Within r2SCAN linear response, tetragonal potassium cobalt oxide KCoO2 in I-42d, tetragonal (transition: Néel) is found to have a Curie-Weiss temperature from linear response of -1180 K, a magnon bandwidth from linear-response theory of 197 meV and a spin-wave velocity vsw from linear-response theory of 59.2 km s⁻¹.